Simulation summary

formula & symmetry & system & method & result \\
\hline
rhombohedral MoCr$_{3}$O$_{6}$ & R3 & temperature: 300 & DFT-r2SCAN & four-phonon contribution to the total scattering rate of heat-carrying phonons at 300 K (BTE, r2SCAN) 1.9 %; Λ$_{50}$ at 300 K (phonon BTE, r2SCAN) 93.2 nm; increase in κ$_{L}$ from natural abundance to isotopically pure at 300 K in r2SCAN 3.2 % \\
RbTe2O6 & C2/m & temperature: 300 & DFT-r2SCAN & four-phonon contribution to the total scattering rate of heat-carrying phonons at 300 K (BTE, r2SCAN) 14.5 %; Λ$_{50}$ at 300 K (phonon BTE, r2SCAN) 3.4 nm \\
monoclinic Mg$_{2}$Eu$_{3}$Sr$_{3}$Si$_{4}$O$_{16}$ & P2/c & temperature: 300 & DFT-r2SCAN & four-phonon contribution to the total scattering rate of heat-carrying phonons at 300 K (BTE, r2SCAN) 16.7 %; Λ$_{50}$ at 300 K (phonon BTE, r2SCAN) 2.1 nm \\
cubic InNbRu$_{2}$ & Fm-3m & temperature: 300 & r²SCAN+rVV10 & four-phonon contribution to the total scattering rate of heat-carrying phonons at 300 K (BTE, r2SCAN) 6.8 %; Λ$_{50}$ at 300 K (phonon BTE, r2SCAN) 35.6 nm; isotope effect P = κ$_{pure}$/κ$_{nat}$ − 1 on the lattice thermal conductivity at 300 K in vdW-corrected r2SCAN 13.4 % \\
orthorhombic MnGe$_{7}$O$_{16}$ & Cmmm & temperature: 300 & DFT-r2SCAN & four-phonon contribution to the total scattering rate of heat-carrying phonons at 300 K (BTE, r2SCAN) 2.7 %; Λ$_{50}$ at 300 K (phonon BTE, r2SCAN) 87.6 nm \\
ZnWN2 & P3m1 & temperature: 300 & DFT-r2SCAN & four-phonon contribution to the total scattering rate of heat-carrying phonons at 300 K (BTE, r2SCAN) 8.7 %; Λ$_{50}$ at 300 K (phonon BTE, r2SCAN) 40.1 nm \\
delafossite CuYO$_{2}$ & R-3m & temperature: 300 & DFT-r2SCAN & four-phonon contribution to the total scattering rate of heat-carrying phonons at 300 K (BTE, r2SCAN) 16.8 %; Λ$_{50}$ at 300 K (phonon BTE, r2SCAN) 128.9 nm \\
monoclinic Ga$_{2}$AgGe$_{2}$As$_{5}$ & C2 & temperature: 300, grain: 50 & DFT-r2SCAN & four-phonon contribution to the total scattering rate of heat-carrying phonons at 300 K (BTE, r2SCAN) 9.4 %; Λ$_{50}$ at 300 K (phonon BTE, r2SCAN) 176.7 nm; bulk-normalised phonon thermal conductivity κ$_{ph}$/κ$_{ph}$,bulk at grain size d = 50 nm and T = 300 K (r2SCAN) 34 % \\
orthorhombic InK$_{5}$Se$_{4}$ & Pbca & temperature: 300 & r²SCAN+rVV10 & four-phonon contribution to the total scattering rate of heat-carrying phonons at 300 K (BTE, r2SCAN) 13.0 %; Λ$_{50}$ at 300 K (phonon BTE, r2SCAN) 4.1 nm \\
ZnGa4ON4 & Cmc21 & temperature: 300 & DFT-r2SCAN & four-phonon contribution to the total scattering rate of heat-carrying phonons at 300 K (BTE, r2SCAN) 7.1 %; Λ$_{50}$ at 300 K (phonon BTE, r2SCAN) 186.6 nm \\
monoclinic VLu$_{3}$O$_{7}$ & C2/m & temperature: 300 & DFT-r2SCAN & four-phonon contribution to the total scattering rate of heat-carrying phonons at 300 K (BTE, r2SCAN) 11.8 %; Λ$_{50}$ at 300 K (phonon BTE, r2SCAN) 41.0 nm \\
CdTeO3 & Pbca & temperature: 300 & DFT-r2SCAN & four-phonon contribution to the total scattering rate of heat-carrying phonons at 300 K (BTE, r2SCAN) 13.5 %; Λ$_{50}$ at 300 K (phonon BTE, r2SCAN) 30.5 nm \\